{"formula": "Ge5Si7", "sg": "Cm", "xc": "PET-OMat-S (machine-learned potential)", "volume [Å³/atom]": 21.7}
{"formula": "TiNiGe₂Si₂", "sg": "C2", "case": "under 10 GPa pressure", "xc": "PBEsol", "volume [Å³/atom]": 13.2}